Computed values

diamond cubic Si (Fd-3m, #227), pair made of substitutional Au and interstitial Si, spin-polarized, total moment 1 μB at charge state 0 and 0 μB at charge state -1, not the lowest-energy structure but a metastable one at charge state 0 by hybrid DFT (HSE06) (remark: it has rearranged away from the named sites; one charge is never the lowest (negative U); the carrier changes its orbital on the way; one vibration describes it poorly; such barriers missed their lab check, and real ones can be far lower) → classical capture barrier from the configuration-coordinate curves (electron capture at charge 0) 0.06 eV, Marcus capture barrier (electron capture at charge 0) 0.01 eV
the reaction Ta(NH)Br3* + H* → Ta(NH)Br2* + HBr* on N-terminated ε-TaN(10-11) by harmonic transition-state theory on r²SCAN+rVV10//rev-vdW-DF2 (remark: the same calculation in rev-vdW-DF2 missed its lab check on barriers; the path's real top is probably higher; only an estimate, as no saddle converged) → log10 of the forward rate constant in s⁻¹ (200 °C, per site at unit coverages) -6.1, log10 of the forward rate constant in s⁻¹ (300 °C, per site at unit coverages) -2.6, log10 of the forward rate constant in s⁻¹ (400 °C, per site at unit coverages) -0.1, log10 of the backward rate constant in s⁻¹ (300 °C, per site at unit coverages) 11.2
Cu (Fm-3m, #225), Mn-F pair (Mn on Cu's site and F on Cu's site), 108 sites, pair separation 4.00 Å, site-to-site distance 3.57 Å, zero shared host neighbours by RPBE on rescaled r²SCAN geometries (remark: the same calculation in r2SCAN missed its lab check on indium's pairs in Cu and Ag) → binding energy (positive if they attract) -0.011 eV
tetragonal SrTiO3(001) (TiO2 termination), clean at the outset, carrying 5.0 adsorbed HCl per nm², removal of one surface atom as H2O(g), 1.21 nm² supercell by HSE06//r²SCAN+rVV10 (remark: not checked against measurements; a rebuilt layer, which a real surface needn't reach; an upper bound) → removal energy (at the easiest site found, with any ligands taken from the surface) 1.11 eV
B2Ti (P6/mmm, #191), C at an interstitial site, another low-lying configuration, carbon surrounded by 4 boron and 2 titanium atoms, 1.54 Å from the nearest titanium position in the pristine host by r²SCAN+rVV10 on rescaled r²SCAN geometries (remark: not checked against measurements) → relative energy (above r2SCAN's most stable site, which has C next to 2 B, host B displaced off the lattice sites; without zero-point energy) 0.05 eV
the second transition state in the aqueous cleavage of the Si-H bond of Si(SiH3)3-H (a cluster model of silicon) by OH⁻, 4 further explicit waters, etchant at 1 mol/L, associative path; at this point: Si-H breaks and H transfer by ωB97M-V/SMD//B3LYP-D4 → Si-H Wiberg bond order (bond to the leaving group) 0.14, intrinsic atomic orbital charge on the central Si 0.47 e, intrinsic atomic orbital charge on the leaving H -0.28 e
anatase O2Ti (I41/amd, #141), Fe dopant on a Ti site, total spin moment of 3 μB in the +1 charge state and 4 μB in the 0 charge state by HISS (remark: the same atoms are lower as another defect; the host also self-traps holes; such values missed their lab check) → vertical photoionization energy (hole release from charge +1) 2.23 eV
Al3As4In (P-43m, #215), N dopant on an As site, alloy with ordered site occupancies by hybrid DFT (HSE06) (remark: a charge may not be stable) → transition level above valence band (0/-2) 2.12 eV, transition level below conduction band (0/-2) 0.03 eV
Mg at the Ru(0001)/N-terminated WC-type TaN(0001) coincidence interface, areal solute density 1/1.01 nm⁻², commensurate 16:13 surface cells, θ = 13.9°, ε(TaN) = 2.2%, 2.2% by DFT (PBEsol) (remark: the same calculation in r2SCAN missed its lab check; an idealized interface, with no sites tried inside the TaN; the fracture surfaces are metastable) → Rice-Wang change in the work of separation per solute atom (negative if embrittling) (solute on the Ru fracture surface) 0.46 eV
bixbyite In2O3 (Ia-3), Os on In's site, charge +2, spin 3/2, on the In site with 6 O at a mean 2.18 Å, about S6 symmetry, nucleus: In with 6 O at 2.11 to 2.24 Å, 3.86 Å from the atom with the most spin, mean of 6 alike by hybrid DFT (HSE06) (remark: the isotropic part lacks core polarization) → principal ¹¹⁵In hyperfine value (smallest in size) 8.24 MHz, principal ¹¹⁵In hyperfine value (middle in size) 8.29 MHz, principal ¹¹⁵In hyperfine value (largest in size) 10.6 MHz
4H-CSi, pair made of an Al dopant on a Si site and interstitial C, 4H polytype, charge -1, on the Si site with 4 C at 1.88 to 1.89 Å and the C site with 4 Si at 1.88 to 1.90 Å, atom: Al with 5 C at 1.95 to 2.12 Å, part of the defect by r²SCAN ΔSCF (remark: such values missed their lab check, which had only other elements) → core-level Al 2p binding-energy shift (relative to Al on Si's site at charge -1) 0.65 eV, initial-state part of the Al 2p shift (relative to Al on Si's site at charge -1) 0.66 eV, final-state (screening) part of the Al 2p shift (relative to Al on Si's site at charge -1) -0.01 eV
amorphous In-Ga-Zn-O (In:Ga:Zn = 1:3:6), O atom (bonded to 4 Zn; 3.22 Å from the defect) at an O vacancy (charge +2; the missing O was bonded to 1 Ga and 2 Zn; nearest metals Zn at 2.3 Å, Zn at 2.4 Å, Zn at 2.9 Å, Ga at 3.0 Å and Ga at 3.1 Å) by LAK on r²SCAN geometries (remark: such values missed their lab check; a learned potential made the glass; includes a lasting rearrangement of the glass) → quadrupole coupling C_Q of ¹⁷O 2.45 MHz